Calculated properties

| formula | symmetry | method | mass per unit volume [g cm⁻³] | energy above the convex hull of competing phases [meV per atom] | crystal binding energy relative to isolated atoms [eV/atom] | experiment |
|---|---|---|---|---|---|---|
| scandium(III) fluoride (ScF$_3$) | P$\bar{3}$m1, trigonal | r2SCAN meta-GGA | 3.54 | 98 | 5.82 | ScF3 (Pm-3m): density = 2.5 g/cm³, cohesive energy = 5.86 eV per atom (heats of formation) |